First-principles data

the reaction TiCp2(NH)* + H* → TiCp(NH)* + CpH* on N/Ti-terminated TiN(100) by r2SCAN+rVV10//rev-vdW-DF2 (remark: the same calculation in rev-vdW-DF2 missed its lab check; only an estimate, as no saddle converged) -> reaction barrier referenced to the separately adsorbed reactants 0.84 eV
amorphous In-Ga-Zn oxide (In:Ga:Zn = 1:2:1), Zn atom (bonded to 4 O; 3.80 Å from the defect) at an O vacancy with one H 3.5 Å away (charge -1; as H on metal; the missing O was bonded to 1 In and 2 Ga; the metals nearest to the vacant site are In at 1.5 Å, Ga at 1.7 Å, In at 2.6 Å, Ga at 2.9 Å and Ga at 3.2 Å) by DFT-r2SCAN (remark: not checked against measurements; a learned potential made the glass; metals trap two of the electrons, and in HSE06 such forms are almost never as stable as charge +1; without the cell's charged background, about 0.2 eV higher per unit of positive charge; with the core hole its sign may differ) -> Zn 1s binding energy shift in the initial-state approximation, relative to the Zn mean in the pristine film -0.18 eV, initial-state Zn 1s core-level binding energy shift relative to the same atom in the defect-free structure -0.31 eV
SiH$_4$* → SiH$_3$* + H* step on NiSi(111) with Ni/Si termination and a dmap precoverage of 1.9 nm⁻², 1.54 nm² cell, dmap: 1-dimethylamino-2-propoxide by r2SCAN+rVV10//rev-vdW-DF2 (remark: the same calculation in rev-vdW-DF2 missed its lab check on clean surfaces' barriers; the layer has a lower arrangement that the search missed; it binds differently on the clean surface; the clean surface's cell may differ in width; the clean surface's value is doubtful) -> transition-state energy relative to that on the clean surface, both referenced to the gas phase 0.06 eV
atomic Cl adsorbed on Ru/Si-terminated CsCl-type RuSi(110) precovered with 3.1 PF3 per nm², 0.97 nm² cell by RPBE//rev-vdW-DF2 (remark: the same calculation in rev-vdW-DF2 missed its lab check on clean surfaces) -> adsorption energy E$_{ads}$ (negative = bound) -2.29 eV, adsorption energy penalty vs. the clean surface (positive = weaker binding) 0.23 eV
Ru at the coincidence interface of Mo(110) with β-Si3N4(0001), one solute atom per 1.05 nm², matched at 15:2 surface cells, rotated by 19.5°, Si3N4 strained by 3.6% and 1.5% by DFT-r2SCAN (remark: this method missed its lab check; an idealized interface, with no sites tried inside the Si3N4; the fracture surfaces are metastable; the parted face has a broken bond, near which the guest sits; includes a transfer of charge that parted faces wouldn't have) -> change in ideal work of separation per segregant atom, Rice-Wang thermodynamic model, segregant on the Si$_3$N$_4$ fracture surface (negative if embrittling) 0.94 eV, ΔW$_{sep}$/A, solute on the Si$_3$N$_4$ fracture surface 0.14 J/m²
beta-gallium oxide (space group C2/m), iridium substituting for gallium, charge +2, spin 1, on the Ga site with 6 O at a mean 2.00 Å, about Cs symmetry, nucleus: O with 1 Ir at 1.93 Å and 3 Ga at 1.94 to 2.22 Å, 1.93 Å from the atom with the most spin by PBEsol on HSE06 geometries -> a$_{iso}$(¹⁷O) -1.75 MHz, anisotropic ¹⁷O hyperfine coupling constant b (A∥ = a + 2b) 4.58 MHz, C$_Q$(¹⁷O) -3.53 MHz, Voronoi spin population of the atom 0.112 electrons
sublimation 1/2 Y2(C2H12B2N)6(s) → YB6C6H36N3(g) (C2H12B2N has SMILES [BH3-][N+]([BH3-])(C)C), molecular crystal, space group Pna21, 4 formula units per primitive cell by r2SCAN+rVV10//rev-vdW-DF2 (remark: the same calculation in rev-vdW-DF2 missed its lab check on differences between like compounds) -> static-lattice sublimation energy 116.5 kJ/mol, estimated sublimation enthalpy ΔH$_{sub}$ at 298 K (static ΔE$_{sub}$ − 2RT) 111.5 kJ/mol
the gas-phase ligand exchange HfF4 + BBr3 → HfBrF3 + BBr2F by ωB97M-V//ωB97X-D3(BJ) -> Eckart tunnelling correction κ for the highest-energy TS at 100 °C 1, Eckart tunnelling correction κ for the highest-energy TS at 200 °C 1, Eckart tunnelling correction κ for the highest-energy TS at 300 °C 1, Eckart tunnelling correction κ for the highest-energy TS at 400 °C 1
a-InZnO (In:Zn = 5:1), In atom (bonded to 6 O; to 5 O without the defect; 3.12 Å from the defect) at interstitial H (charge -1; as a hydroxyl; nearest metals Zn at 2.4 Å, Zn at 2.4 Å, Zn at 2.5 Å, In at 2.5 Å and In at 3.1 Å) by HSE06 on r2SCAN geometries (remark: such values missed their lab check, which had only other elements; a learned potential made the glass; metals trap two of the electrons, and in HSE06 such forms are almost never as stable as charge +1; includes a lasting rearrangement of the glass) -> ¹¹⁵In quadrupolar coupling constant C_Q -294 MHz
the aqueous cleavage of the Al-N bond of AlF2(H2O)-NHAl(OH)2(H2O) (a cluster model of AlN) by acid hydrolysis with H3O⁺, 3 further explicit waters, etchant at 1 mol/L, hydrolysis by ωB97M-V/C-PCM//B3LYP-D4 (remark: this method missed its lab check; the change with temperature is unreliable; the metal has fewer neighbors than in many solids, so may react far more easily than its film; the metal may hold too few waters; ωB97M-V's barriers on metals are below measured ones; forms with a further bridge, which can be much lower, were left out) -> log10 of the pseudo-first-order Eyring rate constant per bond in s⁻¹ at 80 °C and 1 mol/L etchant 5.2, log10 of the pseudo-first-order Eyring rate constant per bond in s⁻¹ at 160 °C and 1 mol/L etchant 6.8
the gas-phase oxidative addition Ir(acac)(cod) + CH4 → IrH(acac)(CH3)(cod), acac: acetylacetonate, cod: 1,5-cyclooctadiene by transition-state theory with Eckart tunneling on r2SCAN-D4//ωB97X-D3(BJ) (remark: the same calculation in ωB97M-V missed its lab check on rates; may be far slower at low pressure) -> base-10 logarithm of the limiting high-pressure rate constant k$_∞$ in cm³ molecule⁻¹ s⁻¹ at 100 °C -29.7, base-10 logarithm of the limiting high-pressure rate constant k$_∞$ in cm³ molecule⁻¹ s⁻¹ at 200 °C -26.2, base-10 logarithm of the limiting high-pressure rate constant k$_∞$ in cm³ molecule⁻¹ s⁻¹ at 300 °C -23.8, base-10 logarithm of the limiting high-pressure rate constant k$_∞$ in cm³ molecule⁻¹ s⁻¹ at 400 °C -22.1
Co/Si-terminated CoSi$_2$(110) with P in a subsurface interstitial position, 1.2 P atoms/nm², most stable site 2.15 to 4.3 Å deep by rev-vdW-DF2 -> P height above the topmost atoms of the clean surface -3.17 Å, P–Co nearest-neighbour distance 2.21 Å, P–Si nearest-neighbour distance 2.23 Å, partial charge on P from Bader analysis -0.83 e
Al (space group Fm-3m), randomly placed Mg atoms on Al sites, 12.0 per 100 lattice sites by r2SCAN on PBEsol geometries -> density of states at the Fermi level 0.36 states/(eV atom)
step CH$_3$OH* → CH$_3$O* + H* on DMBD-precovered Ru(0001) (1.3 DMBD/nm²), 1.59 nm² cell, dmbd: 2,3-dimethylbutadiene by optB88-vdW//rev-vdW-DF2 (remark: not checked against measurements) -> Δ$_r$E for separately adsorbed species -0.50 eV
diplatinum silicide (space group I4/mmm), free-standing 1.09 nm diameter [100] nanowire, 24 atoms per repeat, as Pt16Si8 by DFT-r2SCAN (remark: not checked against measurements) -> energy ΔE above the bulk crystalline phase (T = 0 K) 0.602 eV atom⁻¹, excess energy normalized by the nominal surface area at 0 K 1.71 J/m²
Ba-substituted m-phase HfO$_2$ (P21/c) with a Ba cation fraction of 6.25% and a compensating O-vacancy fraction of 3.12%, clamped to the polar phase's (111) plane at 0% biaxial strain, in its own lowest orientation, one quasi-random Hf30Ba2O62 cell by HSE06 on r2SCAN+rVV10 geometries (remark: not checked against measurements; the monoclinic phase is strongly distorted) -> theoretical E$_g$ (counting any defect levels) 5.35 eV